DFT results

LaPtPdIn intermetallic [R3m] / PBEsol / formation energy: -0.82 eV/atom
tantalum telluride Ta2Te [P4/nmm] / vdW-DF3-opt2 / formation energy: -0.20 eV/atom
MgRh2In [Fm-3m] / PBEsol / formation energy: -0.52 eV/atom
Cs3KAu2P2 [Pm] / HSE06 / formation energy: -0.47 eV/atom
cadmium scandium selenide CdScSe2 [R-3m] / LDA / formation energy: -1.06 eV/atom
ordered Cd0.75Hg0.25S0.25Se0.75 [Pm] / PET-MAD-S 1.6 (machine-learned potential) / formation energy: -0.64 eV/atom
B2CaS4 [Cccm] / HSE06 / formation energy: -1.02 eV/atom
Ga2MgN4Si [I-42m] / PBEsol / formation energy: -0.90 eV/atom